Simulation summary

At the r2SCAN, of the electrons alone, at long wavelengths level, NaAlTe2 [I4/mcm] shows a double refraction of 0.293 and an index of refraction (n) of 2.573.
According to r2SCAN+rVV10 with independent particles and HSE06's gap, where absorption reaches 1 per μm, orthorhombic AgGaSeTe [#24] has a photon energy at which the absorption coefficient reaches 1 μm⁻¹ of 1.41 eV.